At the r²SCAN level, Y4CuAg (P4/mmm) shows an ε2^inter(0.5 eV) of 68, an ε2^inter(0.75 eV) of 42, an ε2^inter(1 eV) of 39, an ε2^inter(1.25 eV) of 25, an ε2^inter(1.5 eV) of 20 and an ε2^inter(2 eV) of 12.
At the r²SCAN level, ScHf2Pt3 (Pmmn) shows an ε2^inter(3 eV) of 5.7 and an ε2^inter(5 eV) of 15.
According to r²SCAN, Sc4IrAl3 (Pmmm) has an ε2^inter(3 eV) of 13 and an ε2^inter(5 eV) of 8.5.
At the r²SCAN level, cubic Laves phase CaNi2 shows an ε2^inter(3 eV) of 10 and an ε2^inter(5 eV) of 6.4.
At the r²SCAN level, La3Pd2Sn7 (Cmmm) shows an ε2^inter(3 eV) of 15 and an ε2^inter(5 eV) of 7.6.
According to r²SCAN, La3Ge4Si2 (C2/m) has an ε2^inter(3 eV) of 9.9 and an ε2^inter(5 eV) of 7.3.
According to r²SCAN, Ti6P2O (C2/m) has an ε2^inter(0.5 eV) of 72, an ε2^inter(0.75 eV) of 47, an ε2^inter(1 eV) of 33, an ε2^inter(1.25 eV) of 28, an ε2^inter(1.5 eV) of 25 and an ε2^inter(2 eV) of 24.
According to r²SCAN, Zr5Pt (Cm) has an ε2^inter(0.5 eV) of 107, an ε2^inter(0.75 eV) of 64, an ε2^inter(1 eV) of 48, an ε2^inter(1.25 eV) of 40, an ε2^inter(1.5 eV) of 31 and an ε2^inter(2 eV) of 23.
At the r²SCAN level, Au2Ge3 (P63/mmc) shows an ε2^inter(0.5 eV) of 137, an ε2^inter(0.75 eV) of 81, an ε2^inter(1 eV) of 53, an ε2^inter(1.25 eV) of 41, an ε2^inter(1.5 eV) of 36 and an ε2^inter(2 eV) of 23.
According to r²SCAN, SrIrPdAl5 (Imm2) has an ε2^inter(0.5 eV) of 63, an ε2^inter(0.75 eV) of 40, an ε2^inter(1 eV) of 37, an ε2^inter(1.25 eV) of 34, an ε2^inter(1.5 eV) of 23 and an ε2^inter(2 eV) of 11.
At the r²SCAN level, Ta10Ga6B (P-31m) shows an ε2^inter(0.5 eV) of 51, an ε2^inter(0.75 eV) of 43, an ε2^inter(1 eV) of 32, an ε2^inter(1.25 eV) of 24, an ε2^inter(1.5 eV) of 21 and an ε2^inter(2 eV) of 24.
According to r²SCAN, PaCu4Si3 (P4/mmm) has an ε2^inter(3 eV) of 11 and an ε2^inter(5 eV) of 10.
At the r²SCAN level, Hf4C2BiAs (P-6m2) shows an ε2^inter(3 eV) of 9.5 and an ε2^inter(5 eV) of 11.
According to r²SCAN+rVV10, La6BiAs3P2 (C2/m) has an ε2^inter(3 eV) of 8.9 and an ε2^inter(5 eV) of 7.9.
According to r²SCAN, CaPdSn (P-62m) has an ε2^inter(0.5 eV) of 28, an ε2^inter(0.75 eV) of 45, an ε2^inter(1 eV) of 38, an ε2^inter(1.25 eV) of 23, an ε2^inter(1.5 eV) of 20 and an ε2^inter(2 eV) of 15.
According to r²SCAN, MgZr6In (Pm-3) has an ε2^inter(0.5 eV) of 136, an ε2^inter(0.75 eV) of 68, an ε2^inter(1 eV) of 59, an ε2^inter(1.25 eV) of 43, an ε2^inter(1.5 eV) of 27 and an ε2^inter(2 eV) of 20.